[DFT-HSE06] Lu2AlSi2 (Immm), r2SCAN structure, axes a < b < c: G/A (ballistic) across (001) = 0.332 ×10¹⁵ S/m², G/A (ballistic) across (100) = 0.431 ×10¹⁵ S/m², G/A (ballistic) across (010) = 0.629 ×10¹⁵ S/m², G/A (ballistic) across (110) = 0.509 ×10¹⁵ S/m², G/A (ballistic) across (101) = 0.423 ×10¹⁵ S/m², G/A (ballistic) across (011) = 0.566 ×10¹⁵ S/m²
[DFT-PBEsol] ScPtGa (Pnma), r2SCAN structure, axes b < a < c: G/A (ballistic) across (111) = 0.589 ×10¹⁵ S/m²